First-principles data

r²SCAN gives AuLa4Ni3 [Pmm2, No. 25] a G of 15.0 GPa, a modulus of elasticity in tension of 41.6 GPa, a lateral contraction ratio ν of 0.39, a ρ of 8.02 g/cm3, a B of 61.6 GPa and a universal elastic anisotropy index of 0.63.

r²SCAN predicts that NiPt [C2/m, No. 12] has a plasma energy ħω_p of 6.05 eV, an rms band velocity at the Fermi level of 4.39 ×10⁵ m/s, a product of electrical resistivity ρ and carrier mean free path λ of 7.34 ×10⁻¹⁶ Ω m², a smallest intraband plasma frequency of 5.44 eV, a ħω_p (max) of 6.81 eV and a resistivity scaling figure of merit ρλ for the best axis of 6.04 ×10⁻¹⁶ Ω m².

r²SCAN predicts that AlPt9Ti2 [P4/mmm, No. 123] has an enthalpy of formation of -0.9 eV per atom.

r²SCAN predicts that BaMg2Zn [R3m] has an average volume per atom of 31 Å^3/atom.

r²SCAN gives AuGe3Pd4Sr2 [P-4m2, No. 115] a plasma energy ħω_p of 4.60 eV, an rms band velocity at the Fermi level of 6.06 ×10⁵ m/s, a product of electrical resistivity ρ and carrier mean free path λ of 14.5 ×10⁻¹⁶ Ω m², a smallest intraband plasma frequency of 3.16 eV, a ħω_p (max) of 5.18 eV and a resistivity scaling figure of merit ρλ for the best axis of 11.5 ×10⁻¹⁶ Ω m².

r²SCAN+rVV10 gives C15H18ClNO4S [P21, No. 4] a ΔE_hull of 191 meV/atom, a cohesive energy Ec of 4.74 eV per atom and a ρ of 1.44 g/cm3.

r²SCAN predicts that SrY2Ag [P4mm] has a bulk modulus B of 35 GPa.

r²SCAN predicts that LiPd6Si4 [P-6m2, No. 187] has a ⟨V_Bader⟩(Li) of 3.8 Å³, a ⟨V_Bader⟩(Pd) of 17.7 Å³ and a ⟨V_Bader⟩(Si) of 13.2 Å³.